First-principles data

m-HfO2, nitrogen in an interstitial position paired with a substitutional sulfur impurity at the oxygen site; HSE06 (remark: S_O–N_i(+3) can rearrange into a lower defect; S_O–N_i can rearrange into a lower defect; a level of S_O–N_i may be missing); metastable (4+/3+) transition level above the valence band: 1.10 eV; metastable (4+/3+) transition level below the conduction band: 4.59 eV; metastable (3+/2+) triple donor level above the valence band: 2.13 eV; metastable (3+/2+) triple donor level below the conduction band: 3.55 eV
monoclinic ZrO2 (P21/c), Cl on O's site next to Ga on Zr's site; HSE06; metastable (0/1-) acceptor level above the valence band: 5.06 eV; metastable (0/1-) acceptor level below the conduction band: 0.15 eV; metastable (1-/2-) double acceptor level above the valence band: 4.92 eV; metastable (1-/2-) double acceptor level below the conduction band: 0.28 eV